PBEsol on r2SCAN+rVV10 geometries run on perovskite SrZrO3 with 4 Hf for Zr in 8 formula units, one quasi-random cell, stress-free, space group P-1, pseudocubic axes a ≤ b ≤ c (remark: not checked against measurements) finished: average Born effective charge of Sr along the a axis = 2.46 e, average Born dynamical charge of Sr along b = 2.52 e, mean Z*_cc(Sr) = 2.52 e, average Born effective charge of Zr along the a axis = 5.88 e, average Born dynamical charge of Zr along b = 5.87 e, mean Z*_cc(Zr) = 5.87 e